Computed values

At the HSE06@PBE level, LaY5Al2O12 (Cm) ([001]–[010] shear strain: +2.25%) shows a theoretical electronic band gap of 6.1 eV.